First-principles data

When SrPbPI (Pmm2) (on the lattice of BaPbPI) is calculated with DFT-PBE, the average distance from each atom to its closest neighbor is 2.938 Å and the avg. NN distance at the Sr site (4 neighbors) is 3.113 Å.
We ran PBE+D3(BJ) on Hf3ZrS4Se4 (P3m1) (+0.8% biaxial strain in the (0001) plane) and found that its cell volume per atom is 23.2 A^3/atom.
We ran PBE+D4 on monoclinic In3PAsSb (Cm) and found that its bulk modulus K is 52 GPa.
We ran DFT (LDA) on trigonal In3P2As (P3m1) (P3m1 order with 17% unlike pairs) and found that its density is 5.188 g/cm³, its average distance from each atom to its closest neighbor is 2.547 Å, its lattice parameter a is 4.162 Å and its cell length c is 20.54 Å.